Formula & Space group & Case & Theory & Mean distance to the nearest neighbour [Å] & Distance between the film's outermost nuclei [Å] & Shortest distance between two atoms [Å] \\
\hline
(010)-oriented AsCa$_{2}$NZn surface & P2$_{1}$/m & film 7.6 angstroms in thickness & HSE06 hybrid DFT & 2.158 & 6.836 & 1.824 \\